DFT results

crystal & space group & case & theory & result \\
\hline
Mg3HgSe2Te2 & Pmmm & - & HSEsol & calculated band gap 0.00 eV \\
TiTaSi2 & R-3m & +2% biaxial strain in the (0001) plane & PBE & out-of-plane strain ε$_{⊥}$ for the (0001) orientation -3.208 % \\
CsH$_{2}$SbO$_{4}$ & P2$_{1}$, No. 4 & -2.25% (001) biaxial strain & PBE & mean atomic volume 18.2 Å³ per atom \\
PbRuP$_{2}$ & R3m, No. 160 & pressure: 6 GPa & PBEsol & unit-cell edge length a 3.829 Å; c-axis length 19.43 Å; volumetric mass density 7.479 g/cc; avg. NN distance r$_{NN}$ 2.309 Å; smallest first-neighbour distance of phosphorus 2.207 Å; longest P bond length in the first coordination shell 2.232 Å \\